With HSE06, we obtain for trigonal ordered CaHg0.5Zn1.5O3 (space group P3m1) a theoretical minimum vertical band gap of 1.336 eV and a hole eff. mass (directional harmonic avg.) of 1.052 m_0.